Lu5YO9 (P3m1)
functional: PET-OMAD-S+D3(BJ) (machine-learned potential)
remark: doubtful: it relaxed to a cell whose proportions differ from the given one's by over 8%
Hill-averaged shear modulus G_H: 121.9 GPa
Young's modulus E in the Hill approximation: 291.9 GPa
second-order elastic constant C11: 434.9 GPa
second-order elastic constant C12: 111.9 GPa
second-order elastic constant C13: 84.55 GPa
second-order elastic constant C33: 170.4 GPa

Cd5ZnSTe5 (P3m1)
functional: Stillinger-Weber (force field)
bulk elastic modulus: 47 GPa